DFT results

GGA-PBEsol run on neodymium lanthanum telluride (NdLaTe6), neutral neodymium vacancy (V_{Nd}) in a sheet, 32-atom cell finished: density of states within about 0.4 eV of the Fermi energy = 0.972 states/eV per atom, spin polarization P close to the Fermi level = 47.05 %, net spin magnetisation per cell = 9.304 μ_B, largest atomic spin magnetic moment = 3.122 μ_B
GGA-PBE run on Pt-Bi compound PtBi2 (space group I4/mmm) finished: density of states within about 0.2 eV of the Fermi energy = 0.467 states/eV per atom, average Fermi velocity = 7.129 10⁵ m/s, G_VRH = 14.34 GPa, VRH-averaged elastic modulus E = 39.34 GPa, stiffness matrix element C11 = 77.93 GPa, stiffness matrix element C12 = 57.15 GPa
PET-OMAD-S (machine-learned potential) run on strontium calcium titanium oxide (SrCaTi2O6) (space group I-42m), (100) surface, 8.1 Å film finished: specific surface energy = 1.05 J/m2
GGA-PBEsol run on LaTh3Zn2 (space group Fmm2) finished: density of states within about 0.4 eV of the Fermi energy = 1.169 states/eV per atom, G_VRH = 27.86 GPa, VRH-averaged elastic modulus E = 73.41 GPa, highest zone-center phonon frequency of the computed cell = 164.0 1/cm, formation energy referenced to the I4/mcm phases of Th2Zn and La2Zn = 26.14 meV/atom, isotropic Poisson ratio (VRH) = 0.318
r2SCAN+D3(BJ) run on HfTiSe2Te2 (space group P3m1), niobium on the titanium site (Nb_{Ti}), 1 in 4 (remark: doubtful) finished: density of states within about 0.4 eV of the Fermi energy = 0.318 states/eV per atom
LDA run on (010) MnP-type PdSn surface, 6.0 Å film finished: density of states within about 0.2 eV of the Fermi energy = 0.553 states/eV per atom
GGA-PBE run on Li2TaNbO6 (space group R-3) finished: average electron effective mass = 0.63 m_0
PBEsol0 run on Se (space group P3121) finished: calculated widest band gap in the vicinity of the Fermi level = 1.728 eV, calculated HOMO-LUMO energy gap ΔEHL = 1.728 eV [expt.: band gap 1.86 eV]
AM05 run on TaTiC2 (space group P4/mmm), (110) surface, 8.8 Å film (remark: doubtful: it includes the strain energy of another functional's geometry) finished: specific surface energy = 1.79 J/m2
PW91 run on scandium tantalum lead germanide (ScTaPb2Ge2) (space group C2) finished: density of states within about 0.4 eV of the Fermi energy = 0.481 states/eV per atom
GGA-PBE run on Sc-Au compound ScAu2 (space group I4/mmm) finished: unit cell dimension a = 3.572 Å, unit-cell edge length c = 8.836 Å, crystallographic density Dx = 12.93 g/cm3, mean nearest-neighbor separation = 2.887 Å, separation of the closest pair of atoms = 2.878 Å [expt.: a = 3.508, c = 8.725 Å (MoSi2 type)]
r²SCAN run on Al2AsSb (space group R3m), germanium on the antimony site (Ge_{Sb}), 1 in 7 finished: calculated widest band gap in the vicinity of the Fermi level = 0.898 eV, calculated HOMO-LUMO energy gap ΔEHL = 0.000 eV